Simulation summary

compound & space group & system & method & remark & result \\
\hline
Ca6La3Al2GaN3 & C2/m & - & PET-MAD-S 1.6 (machine-learned potential) & - & E_form -0.82 eV per atom \\
(100) YRuSn3 surface & I4mm & 4.7 Å thick film & DFT (PBEsol) & doubtful: the cells may differ in a second way, such as a distortion that only some of them made, so their differences needn't come from the stated change & surface energy 0.84 J m⁻² \\
V3PdCu & I4mm & - & r2SCAN+SOC & - & volume per atom 13.2 Å3/atom \\
Hf6CuZn5 & Immm & - & mBEEF & - & D(E) averaged from about 0.4 eV below to about 0.4 eV above EF 0.664 states/eV per atom \\
BaTa2Se2S4 & Cm & - & DFT (PBEsol) & doubtful & me* 1.09 m0 \\
TiV & P4/nmm & (001) surface, 6.4 Å film & DFT (r2SCAN) & - & surface energy 1.48 J m⁻² \\
InGa3Se4Te2 & Cm & neutral F interstitial, 30-atom supercell & DFT (LDA) & - & calculated maximum bandgap in the neighbourhood of the Fermi energy 0.499 eV; calculated electronic gap between occupied and empty levels 0.000 eV \\
(11-20) KBaBi surface & P63/mmc & 12.1 Å thick film & DFT (r2SCAN) & - & calculated E_gap 0.25 eV \\
MnNiN2 & I-42d & - & r2SCAN+rVV10 & - & D(E) averaged from about 0.2 eV below to about 0.2 eV above EF 0.711 states/eV per atom \\
(100) RbMoPO5Cl surface & P4/nmm & 6.5 Å thick film & SOGGA & doubtful: it includes the strain energy of another functional's geometry & surface energy 0.16 J m⁻² \\
Cd2Zn5S5Te2 & R3m & - & hybrid DFT (HSE06) & - & calculated maximum bandgap in the neighbourhood of the Fermi energy 1.032 eV; calculated electronic gap between occupied and empty levels 1.032 eV \\
(11-20) Pb2STe surface & R3m & 8.5 Å thick film & DFT (r2SCAN) & - & ionisation energy 4.92 eV \\
Sn2PtS3Se3 & P3m1 & Sb dopant on a Sn site (site 2 of 2), sublattice concentration 1/8 & DFT (PBEsol) & doubtful: it includes the strain energy of another functional's geometry & substitutional energy 0.87 eV \\
KRbAsOF5 & Imm2 & - & hybrid DFT (HSE06) & - & E_form -2.43 eV per atom \\
1T-titanium disulphide & P-3m1 & Re dopant on a Ti site, sublattice concentration 1/9 & HSE06+D3(BJ) & - & substitutional energy 4.16 eV \\
BaIn2Te4 & I422 & - & TM & - & calculated maximum bandgap in the neighbourhood of the Fermi energy 1.170 eV; calculated electronic gap between occupied and empty levels 1.170 eV \\
In2TeSe & P-3m1 & isolated sheet, 1 layer thick & DFT (LDA) & - & calculated E_gap 1.08 eV \\
LaRhIn & P31m & neutral Rh-on-In antisite defect, pure-element reservoirs, 27-atom supercell & hybrid DFT (HSE06) & doubtful: it includes the strain energy of another functional's geometry & formation energy 0.94 eV \\
Hg3Zn2Te5 & Imm2 & (100) surface, 4.5 Å film & DFT (PBEsol) & - & ionisation energy 5.13 eV \\
(110) Rh4PtGa5 surface & P4/mmm & 6.2 Å thick film & hybrid DFT (HSE06) & - & calculated E_gap 0.00 eV \\
Mg3Cd2Zn3O8 & P3m1 & neutral missing Mg atom (site 1 of 3), 48-atom supercell & DFT (r2SCAN) & - & total magnetization of the cell 2 Bohr magnetons; max. atomic spin moment ms 0.314 Bohr magnetons \\
HP2-silicon(IV) sulfide & - & Fe dopant on a Si site (site 2 of 3), sublattice concentration 1/12 & DFT (LDA) & - & total magnetization of the cell 2 Bohr magnetons; max. atomic spin moment ms 1.469 Bohr magnetons \\
NbNi2Al & P63/mmc & (10-10) surface, 10.4 Å film & DFT (PBEsol) & - & WF 4.17 eV \\
Zn3PbS4 & Pm-3m & - & DFT (PBEsol) & doubtful: the cell and its end members may not have kept one structure & mixing enthalpy with respect to Fm-3m PbS and Fm-3m ZnS 160.7 meV/atom \\
Sn3P2Se6 & P-3 & - & hybrid DFT (HSE06) & - & calculated E_gap 0.39 eV \\
ZrTiTa2Si8 & Amm2 & neutral Si-on-Ta antisite, 36-atom cell, from the pure elements & DFT (r2SCAN) & - & formation energy 3.18 eV \\
Mg4RhAu2Ag & R-3m & - & DFT (PBEsol) & without LO-TO splitting & highest Γ-point phonon frequency 283 cm^-1 \\
(010) MgZn2Se2Te surface & Cm & 8.3 Å thick film & MS0 & - & E_vac − E_CBM 3.30 eV \\
MgHgSe2 & Pmn21 & neutral missing Se atom (next to 3 Hg and 1 Mg), 32-atom supercell & DFT (r2SCAN) & - & calculated maximum bandgap in the neighbourhood of the Fermi energy 1.423 eV; calculated electronic gap between occupied and empty levels 1.423 eV \\
Sc2RhZn & Fm-3m & - & DFT (PBEsol) & - & volume per atom 17.0 Å3/atom \\
trigonal GST147 & - & Zr dopant on a Sb site (site 2 of 2), sublattice concentration 1/16 & hybrid DFT (HSE06) & doubtful: it includes the strain energy of another functional's geometry & substitutional energy -1.88 eV \\
Y2Ge2Bi & P4/mbm & neutral missing Ge atom, 30-atom supercell & DFT (PBEsol) & - & D(E) averaged from about 0.4 eV below to about 0.4 eV above EF 0.526 states/eV per atom \\